According to r2SCAN+rVV10//rev-vdW-DF2, the reaction IrCp(CO)* → Ir(Cp)* + CO* on Al/Ir-terminated IrAl(110) (remark: the same calculation in rev-vdW-DF2 missed its lab check) has an activation barrier relative to the adsorbed reactant of 0.07 eV. At the RPBE//rev-vdW-DF2 level, MoF6* → MoF5* + F* on Mo(110) already carrying 10.7 × 10¹⁴ Si adatoms/cm² (1.12 nm² cell) (remark: the surface itself rearranges; only an estimate, as no saddle converged; further bonds break past the saddle; the top lies below the separated reactants or products) shows an activation barrier relative to the adsorbed reactant of -0.06 eV and a TS energy vs. gas-phase reactant of -1.31 eV. At the rev-vdW-DF2 level, the loss of one F atom from adsorbed IrF6 to the Ir(111) surface, leaving IrF5* and F*, at a NH precoverage of 3.9 per nm² (1.03 nm² cell) (remark: this method missed its lab check on clean surfaces' barriers; the layer has a lower arrangement that the search missed; the barrier may be far too high, as the path may not begin at the reactant's lowest pose; the search may have missed a lower arrangement of the layer) shows an activation barrier relative to the adsorbed reactant of 0.40 eV, a TS energy vs. gas-phase reactant of -2.62 eV and a TS energy shift, covered minus clean surface, gas-referenced of -0.45 eV. At the RPBE//rev-vdW-DF2 level, F atom transfer from adsorbed AlFI to the Al-terminated Al3Ti(110) surface, leaving AlI* shows an activation barrier relative to the adsorbed reactant of 0.54 eV. At the r2SCAN+rVV10//rev-vdW-DF2 level, the dissociation of adsorbed CpH into adsorbed Cp and H on Rh(111) (remark: the same calculation in rev-vdW-DF2 missed its lab check; the slab's lower magnetic state isn't used) shows an activation barrier relative to the adsorbed reactant of 0.23 eV and a TS energy vs. gas-phase reactant of -2.43 eV. At the r2SCAN+rVV10//rev-vdW-DF2 level, the surface reaction Ta(CH3O)N(ads) → Ta(CH3O)(ads) + N(ads) on ε-TaN(10-11) with N termination (remark: the same calculation in rev-vdW-DF2 missed its lab check; the saddle has no imaginary mode on a rigid slab) shows an activation barrier relative to the adsorbed reactant of 1.43 eV. According to r2SCAN+rVV10//rev-vdW-DF2, CH2CHCHCH2O* → CH2CHCHCHO* + H* on Ru(0001) (remark: the same calculation in rev-vdW-DF2 missed its lab check) has an activation barrier relative to the adsorbed reactant of 0.48 eV. At the RPBE//rev-vdW-DF2 level, the reaction Ni(tmeda)Cl2* → Ni(tmeda)Cl* + Cl* on Al/Ni-terminated NiAl(110) (tmeda: tetramethylethylenediamine) (remark: may be bound too weakly, as this method favours another spin; further bonds break past the saddle) shows an activation barrier relative to the adsorbed reactant of 0.37 eV and a TS energy vs. gas-phase reactant of 0.29 eV. At the r2SCAN+rVV10//rev-vdW-DF2 level, the reaction CH3OH* → CH2OH* + H* on Al-terminated θ-CuAl2(001) (remark: the same calculation in rev-vdW-DF2 missed its lab check) shows an activation barrier relative to the adsorbed reactant of 1.62 eV and a TS energy vs. gas-phase reactant of 0.72 eV. At the rev-vdW-DF2 level, HCHO* → CH2* + O* on Cu(111) (remark: this method missed its lab check) shows an activation barrier relative to the adsorbed reactant of 1.27 eV and a TS energy vs. gas-phase reactant of 0.97 eV. At the rev-vdW-DF2 level, SiHBr3(ads) → SiBr3(ads) + H(ads) on hexagonal MoSi2(10-11) (Si termination) (remark: this method missed its lab check; DFT didn't follow the whole path) shows an activation barrier relative to the adsorbed reactant of 0.26 eV and a TS energy vs. gas-phase reactant of -0.25 eV. At the optB88-vdW//rev-vdW-DF2 level, the reaction COH* → OH* + C* on Al/Rh-terminated RhAl(110) (remark: the same calculation in rev-vdW-DF2 missed its lab check) shows an activation barrier relative to the adsorbed reactant of 0.89 eV. At the optB88-vdW//rev-vdW-DF2 level, the reaction Ru(acac)* → Ru(CH3C(O)CC(CH3)O)* + H* on Al-terminated RuAl(100) (acac: acetylacetonate) (remark: the same calculation in rev-vdW-DF2 missed its lab check; the barrier may be too low, as DFT didn't follow the whole path) shows an activation barrier relative to the adsorbed reactant of 1.32 eV. According to rev-vdW-DF2, Al(CH3)Cl* → Al(CH3)* + Cl* on W(110) (remark: this method missed its lab check; a bond is so stretched that an adsorbate may be little more than its pieces) has an activation barrier relative to the adsorbed reactant of 0.02 eV. According to RPBE//rev-vdW-DF2, I atom transfer from adsorbed SiClI3 to the Si-terminated CoSi2(111) surface, leaving SiClI2* (remark: the reactant is unbound in this method, so this means little) has an activation barrier relative to the adsorbed reactant of 0.50 eV. According to optB88-vdW//rev-vdW-DF2, Al(Me-amd)(C2H5)* → Al(C2H5)* + Me-amd* on Al/Sc-terminated Al3Sc(111) (Me-amd: N,N'-dimethylacetamidinate) (remark: the same calculation in rev-vdW-DF2 missed its lab check; DFT didn't follow the whole path) has an activation barrier relative to the adsorbed reactant of 0.35 eV.